orthorhombic intermetallic Mg8RuIn2 [Immm, #71] by DFT-r2SCAN → imaginary part of the interband dielectric function at 0.5 eV 83, imaginary part of the interband dielectric function at 0.75 eV 49, imaginary part of the interband dielectric function at 1 eV 27, imaginary part of the interband dielectric function at 1.25 eV 19, imaginary part of the interband dielectric function at 1.5 eV 23, imaginary part of the interband dielectric function at 2 eV 28
LaYI5 [P21/m] by r2SCAN+rVV10 → total magnetic moment per atom 0.00 μB per atom